With r2SCAN+rVV10, we obtain for B2 PdAl (space group Pm-3m) a magnetic moment of 0.00 μ_B/atom.